{"formula": "CuBeGaSe3", "sg": "Cm, #8", "case": "magnesium on the copper site (MgCu)", "xc": "HSE06", "remark": "further charges may be stable", "E(+1/-1) - E_VBM [eV]": 1.68, "E_CBM - E(+1/-1) [eV]": 0.11}
{"formula": "TiTa2S6", "sg": "C2/m, #12", "xc": "r²SCAN+rVV10", "Fermi-level DOS including spin-orbit effects [per eV per atom]": 0.42, "cohesive energy including spin-orbit coupling [eV atom⁻¹]": 5.63}
{"formula": "Ho(TeO3)Cl (010) surface", "sg": "Pnma, #62", "case": "terminated by O over HoTeOCl, from the bulk band edges", "xc": "r2SCAN", "remark": "4f levels left out", "VBM depth below vacuum [eV]": 7.6}
{"formula": "HfO2", "sg": "P4_2/nmc, #137", "case": "carbon at an interstitial site (C_i), under the most favorable growth conditions for the defect", "xc": "r²SCAN with HSE06 band edges", "E_f(q = +4, EF = E_VBM) [eV]": -8.27, "E_f(q = +3, EF = E_VBM) [eV]": -3.86, "E_f(q = +1, EF = E_VBM) [eV]": 2.85, "E_f(q = 0, EF = E_VBM) [eV]": 6.87}
{"formula": "cubic Laves phase SrPd2 (100) surface", "sg": "Fd-3m, #227", "case": "terminated by a half-occupied layer of Pd over Sr", "xc": "r2SCAN", "mean in-plane tensile surface stress [N/m]": 1.4}
{"formula": "brownmillerite Sr2MnGaO5 (110) surface", "case": "terminated by a half-occupied layer of Mn over SrO", "xc": "r²SCAN+U", "calculated band gap at the surface [eV]": 1.08}
{"formula": "Na2O2·8H2O (001) surface", "sg": "C2/c, #15", "case": "terminated by OH2 (out of O2H3) over H and, on the other side, terminated by OH (out of O2H3) over O2H3", "xc": "r²SCAN+rVV10", "mean surface energy γ [J/m²]": 0.39, "offset of occupied surface levels above the VB edge [eV]": 0.16, "offset of the empty surface band minimum below the bulk CBM [eV]": 0.18, "half the trace of the mean surface stress tensor (tensile positive) [N/m]": 0.3}
{"formula": "SrSnSiO5 (100) surface", "sg": "C2/c, #15", "case": "terminated by O over O and SrSnSiO", "xc": "r2SCAN", "offset of occupied surface levels above the VB edge [eV]": 0.47, "offset of the empty surface band minimum below the bulk CBM [eV]": 0.63, "mean in-plane tensile surface stress [N/m]": 2.3}